First-principles data

Within HISS, a fluorine–vacancy defect pair (F_i–V_Ga) in hexagonal GaN (net magnetization 1 μB (q = -1), 0 μB (q = -2)) (remark: such values missed their lab check) is found to have a relaxation energy in charge state -1, from the equilibrium geometry of charge state -2 of 0.74 eV, a S (q = -1, from the q = -2 geometry) of 18, an effective phonon energy at charge -1, -1/-2 configuration coordinate of 35 meV, a relaxation energy in charge state -2, from the equilibrium geometry of charge state -1 of 0.76 eV, a S (q = -2, from the q = -1 geometry) of 18 and an effective phonon energy at charge -2, -1/-2 configuration coordinate of 37 meV. Within r²SCAN, oxygen-site carbon in HfO2 [No. 29] (on O bonded to 4 Hf at 2.18 Å on average, magnetization 0 μB per cell at charge +6 and 1 μB per cell at charge +5, not the lowest-energy form at charge +5) (remark: it has rearranged away from the named sites; one charge is never the lowest (negative U); an unsure charge correction; a lower structure may be missing; from an extrapolated curve; such values missed their lab check) is found to have a relaxation energy in charge state +5, from the equilibrium geometry of charge state +6 of 0.98 eV and a S (q = +5, from the q = +6 geometry) of 28. Within HSE06, a vacancy–nitrogen defect pair (V_C–N_C) in 4H-SiC (at the h site of C and the k site of C, spin moment 1 μB in charge state +2 and 0 μB in charge state +1) (remark: the pair isn't bound at some charges; such values missed their lab check) is found to have a relaxation energy in charge state +2, from the equilibrium geometry of charge state +1 of 0.73 eV, a S (q = +2, from the q = +1 geometry) of 22, an effective phonon energy at charge +2, +2/+1 configuration coordinate of 30 meV, a relaxation energy in charge state +1, from the equilibrium geometry of charge state +2 of 0.77 eV, a S (q = +1, from the q = +2 geometry) of 19 and an effective phonon energy at charge +1, +2/+1 configuration coordinate of 38 meV.